Computed values

formula & case & method & remark & shortest Rh-Rh bond distance [Å] & upper end of the Rh–Rh bond-length range [Å] & Rh(surface)-Cl(adsorbate) bond distance [Å] \\
\hline
bare Rh(111) slab & surface Rh atom (bonded to 9 Rh, and to Cl of the adsorbate; level with the adsorbate-free surface's top heavy atom; one of 3 alike) beside reacted HCl (split into Cl (on Rh) and H (on Rh)), coverage = 1.01/nm2 & r²SCAN+rVV10 & other products may be lower & 2.62 & 2.77 & 2.41 \\